{"formula": "monoclinic C₁₈H₁₆BrNO₄", "sg": "P2₁, #4", "xc": "r²SCAN", "r2SCAN band gap without spin-orbit coupling [eV]": 3.73}
{"formula": "hexagonal Re₂Tm", "sg": "P6₃/mmc, #194", "xc": "r²SCAN", "density of states at the Fermi energy [per eV per atom]": 0.69}
{"formula": "ZrTaV2Ge2", "sg": "P4mm", "xc": "r²SCAN", "11 component of the elastic stiffness tensor in Voigt notation [GPa]": 211, "12 component of the elastic stiffness tensor in Voigt notation [GPa]": 184, "13 component of the elastic stiffness tensor in Voigt notation [GPa]": 88.3, "33 component of the elastic stiffness tensor in Voigt notation [GPa]": 334, "44 component of the elastic stiffness tensor in Voigt notation [GPa]": 87.0, "66 component of the elastic stiffness tensor in Voigt notation [GPa]": 167}
{"formula": "monoclinic Ir₃SnTe₅", "sg": "P2/m, #10", "xc": "r²SCAN", "average net Bader charge per Sn atom [e]": 0.75, "average net Bader charge per Ir atom [e]": -0.54, "average net Bader charge per Te atom [e]": 0.18}
{"formula": "Ag2GeF6", "sg": "P21/c", "xc": "r²SCAN", "silver 4d occupation number per atom": 10, "occupied Ag 4d band centre relative to the VBM [eV]": -0.51, "germanium 4s occupation number per atom": 0.5, "occupied Ge 4s band centre relative to the VBM [eV]": -8.60, "germanium 4p occupation number per atom": 0.7, "occupied Ge 4p band centre relative to the VBM [eV]": -5.90}
{"formula": "triclinic RhCoSrO₆", "sg": "P1, #1", "xc": "r2SCAN+U", "Pugh's ratio B/G": 2.40, "longitudinal wave velocity [km s⁻¹]": 5.87, "shear wave velocity [km s⁻¹]": 3.03, "mean sound velocity v_m [km s⁻¹]": 3.40, "characteristic Debye temperature Θ [K]": 430, "κ_min [W/mK]": 1.2}
{"formula": "monoclinic NbBrCl₃", "sg": "C2/m, #12", "xc": "r2SCAN+rVV10 shifted to the HSE06 gap", "n(589 nm) for E ⊥ bc": 2.18, "index of refraction for c-polarized light (589 nm)": 2.50, "n_b(589 nm)": 2.67}
{"formula": "MgTm₂Se₄ spinel", "xc": "r2SCAN+rVV10 shifted to the HSE06 gap", "coefficient of direct absorption for 589 nm light [per μm]": 0.00, "photovoltaic efficiency limit of a 0.5 μm film from direct optical transitions [%]": 3.8}
{"formula": "orthorhombic TaCl₂F₂", "sg": "Immm, #71", "xc": "r2SCAN+rVV10", "formation energy per atom [eV/atom]": -2.50}
{"formula": "Sc2AgGa9", "sg": "P4/mmm", "xc": "r²SCAN", "worst-axis resistivity scaling figure of merit ρ_0 × λ [×10⁻¹⁶ Ω m²]": 14.3}
{"formula": "monoclinic AcRb₂SbTe₄", "sg": "P2/m, #10", "xc": "r2SCAN+rVV10", "calculated band gap [eV]": 1.43}
{"formula": "monoclinic Nb₂MnCa₂O₈", "sg": "C2/c, #15", "xc": "r2SCAN+U", "magnitude of the Mn quadrupole coupling constant [MHz]": 25.7, "highest Mn NQR frequency [MHz]": 7.66, "principal EFG component V_zz at the Nb site [×10²¹ V/m²]": 2.85, "asymmetry parameter of the electric field gradient at Nb": 0.22, "magnitude of the Nb quadrupole coupling constant [MHz]": 22.1, "highest Nb NQR frequency [MHz]": 3.66}
{"formula": "triclinic CuICl₂", "sg": "P1̄, #2", "xc": "r2SCAN+rVV10", "formation energy per atom [eV/atom]": -0.57}
{"formula": "C8H9NO6", "sg": "Pc", "xc": "r2SCAN+rVV10", "mean C Bader volume [Å^3]": 8.5, "mean H Bader volume [Å^3]": 4.0, "mean O Bader volume [Å^3]": 17.1, "mean N Bader volume [Å^3]": 13.2}
{"formula": "CsRbAu2Se2", "sg": "Amm2", "xc": "r2SCAN+rVV10", "effective mass of electrons along the crystallographic a axis [m_0]": 0.29, "c-axis electron effective mass [m_0]": 0.35, "electron effective mass along b [m_0]": 1.2}
{"formula": "cubic AlNi₄Hf", "sg": "F4̄3m, #216", "xc": "r²SCAN", "remark": "metallic, and in good metals electrons carry most of the heat", "Pugh's ratio B/G": 2.44, "longitudinal wave velocity [km s⁻¹]": 5.60, "shear wave velocity [km s⁻¹]": 2.88, "mean sound velocity v_m [km s⁻¹]": 3.23, "characteristic Debye temperature Θ [K]": 413, "κ_min [W/mK]": 1.2}
{"formula": "LiYSe2", "sg": "R-3m", "xc": "r2SCAN + spin-orbit coupling", "valence-band split-off energy [eV]": 0.42, "spin splitting of the valence band [meV]": 0.00, "valence-band spin-splitting strength α_v [eV Å]": 0.00, "conduction-band spin splitting Δ_c [meV]": 0.00, "k-linear conduction-band spin-splitting coefficient [eV Å]": 0.00}
{"formula": "SrInPuO6", "sg": "P-31c", "xc": "HSE06", "calculated band gap [eV]": 3.04}
{"formula": "orthorhombic In₆SrBa", "sg": "Pmm2, #25", "xc": "r²SCAN", "mean Ba Bader volume [Å^3]": 29.5, "mean Sr Bader volume [Å^3]": 22.6, "mean In Bader volume [Å^3]": 31.9}
{"formula": "monoclinic AuHoO₃", "sg": "P2₁/m, #11", "xc": "r²SCAN", "formation energy per atom [eV/atom]": -2.11}
{"formula": "monoclinic In₄Au₂Y₃", "sg": "C2/m, #12", "xc": "r²SCAN", "indium 5p occupation number per atom": 2.4, "occupied In 5p band center relative to the Fermi level [eV]": -2.88}
{"formula": "L21 AlTiZr₂", "xc": "r²SCAN", "interband ε_2 at 0.5 eV": 33, "interband ε_2 at 0.75 eV": 24, "interband ε_2 at 1 eV": 24, "interband ε_2 at 1.25 eV": 33, "interband ε_2 at 1.5 eV": 22, "interband ε_2 at 2 eV": 20}
{"formula": "tetragonal Sn₄Pd₁₅Ta", "sg": "P4/mmm, #123", "case": "Mössbauer signal from 119Sn nuclei", "xc": "r²SCAN", "site-averaged isomer shift δ_IS (CaSnO₃ or SnO₂ reference) [mm/s]": 1.68}
{"formula": "TiMn2Rh3", "sg": "Cmmm", "xc": "r²SCAN", "worst-axis resistivity scaling figure of merit ρ_0 × λ [×10⁻¹⁶ Ω m²]": 31.6, "current spin polarisation P [%]": -8}
{"formula": "cubic PtCoHfMg", "sg": "F4̄3m, #216", "xc": "r²SCAN", "density of states at the Fermi energy [per eV per atom]": 0.31}
{"formula": "rhombohedral Mg₇Sc₆", "sg": "R3̄m, #166", "xc": "r²SCAN", "partial DOS of Sc 3d states at E_F per eV and Sc atom": 1.84}
{"formula": "tetragonal Al₇CuLaCa", "sg": "P4mm, #99", "xc": "r²SCAN", "remark": "metallic, and in good metals electrons carry most of the heat", "Pugh's ratio B/G": 1.71, "longitudinal wave velocity [km s⁻¹]": 6.04, "shear wave velocity [km s⁻¹]": 3.46, "mean sound velocity v_m [km s⁻¹]": 3.85, "characteristic Debye temperature Θ [K]": 422, "κ_min [W/mK]": 0.98}
{"formula": "hexagonal ZrRh₂Ba₃O₉", "sg": "P6₃/mmc, #194", "xc": "r²SCAN", "partial DOS of Ba 5d states at E_F per eV and Ba atom": 0.042, "partial DOS of Rh 4d states at E_F per eV and Rh atom": 0.97, "partial DOS of Zr 4d states at E_F per eV and Zr atom": 0.032, "partial DOS of O 2p states at E_F per eV and O atom": 0.19}
{"formula": "orthorhombic SnAuYb", "sg": "Imm2, #44", "xc": "r²SCAN", "tin 5s occupation number per atom": 1.3, "occupied Sn 5s band center relative to the Fermi level [eV]": -7.86, "tin 5p occupation number per atom": 2.9, "occupied Sn 5p band center relative to the Fermi level [eV]": -2.90}
{"formula": "orthorhombic Cr₂SmB₆", "sg": "Immm, #71", "xc": "r²SCAN", "samarium 5d occupation number per atom": 2.1, "occupied Sm 5d band center relative to the Fermi level [eV]": -3.77, "chromium 3d occupation number per atom": 5.1, "occupied Cr 3d band center relative to the Fermi level [eV]": -2.90, "boron 2p occupation number per atom": 2.5, "occupied B 2p band center relative to the Fermi level [eV]": -5.02}
{"formula": "monoclinic Tl₂RbCsBr₄", "sg": "P2/m, #10", "xc": "r2SCAN + spin-orbit coupling", "spin splitting of the valence band [meV]": 0.00, "valence-band spin-splitting strength α_v [eV Å]": 0.00, "conduction-band spin splitting Δ_c [meV]": 0.00, "k-linear conduction-band spin-splitting coefficient [eV Å]": 0.00}
{"formula": "hexagonal Ru₂GdBa₃O₉", "sg": "P6₃/mmc, #194", "xc": "r²SCAN", "in-plane (ab) hole effective mass [m_0]": 9.3, "hole effective mass along the c axis [m_0]": 14}